formula & space group & method & result & experiment \\
\hline
SiC & Pmn2$_1$ & r2SCAN & calculated lowest direct bandgap 3.18 eV & SiC (cubic, F-43m): smallest direct gap 6.0 eV (300 K) \\
Al$_4$Zr$_3$O$_{12}$ (221) surface & P4/nbm & r2SCAN & E$_{surf}$ 1.37 J/m2 & - \\
ZnIn$_2$SnP$_4$ & P$\bar{4}$2m & r2SCAN & magnetic moment per atom 0.00 μB/atom & - \\
CaHf3S6 & C2/m & r²SCAN+rVV10 & D$_{calc}$ 5.76 g/cm^3; decomposition energy (negative if stable) -1 meV atom⁻¹; cohesive energy per atom 6.01 eV atom⁻¹; density of states at the Fermi energy 0.33 per eV per atom & - \\
Pa2Ni2In & P4/mbm & r2SCAN & bulk modulus B$_0$ 133 GPa & - \\
full-Heusler Ba$_2$AuSb & - & Meep, on r²SCAN with the gap of HSE06 & wire grid polarizer contrast ratio at 365 nm 23.2 dB; wire-grid polarizer transmittance at 365 nm 66 % & - \\
gamma-MgAgSb & - & r2SCAN & formation energy per atom -0.27 eV atom⁻¹ & - \\
RbAg$_3$Sc$_2$Te$_5$ & Cmcm & HSE06 & calculated lowest direct bandgap 1.38 eV & - \\